Simulation summary

Within DFT (r2SCAN), triclinic Ca$_{4}$GeTe$_{3}$Se$_{2}$ (space group No. 1) is found to have an E$_{f}$ of -1.63 eV atom⁻¹.
Within DFT (PBEsol), L12 AgCu$_{3}$ (space group No. 221) is found to have an E$_{f}$ of 0.08 eV atom⁻¹.
Within DFT (r2SCAN), monoclinic IrNiCuAg$_{4}$ (space group No. 8) is found to have an E$_{f}$ of 0.30 eV atom⁻¹.
monoclinic indium niobate (InNbO$_{4}$) (space group No. 15) was studied in DFT (PBEsol), where its E$_{f}$ equals -2.29 eV atom⁻¹.
tetragonal Zr$_{2}$Nb$_{2}$Ta$_{4}$SiGe$_{3}$ (space group No. 107) was studied in DFT (PBEsol), where its E$_{f}$ equals -0.55 eV atom⁻¹.
Within SCAN, triclinic CoIr$_{3}$Sb$_{4}$P$_{4}$ (space group No. 1) (remark: doubtful: it includes the strain energy of another functional's geometry) is found to have an E$_{f}$ of -0.56 eV atom⁻¹.
orthorhombic Nb$_{5}$W$_{3}$ (space group No. 65) was studied in hybrid DFT (HSE06), where its E$_{f}$ equals -0.02 eV atom⁻¹.
Within hybrid DFT (HSE06), rhombohedral Sc$_{5}$C (space group No. 166) (remark: doubtful: it includes the strain energy of another functional's geometry) is found to have an E$_{f}$ of -0.27 eV atom⁻¹.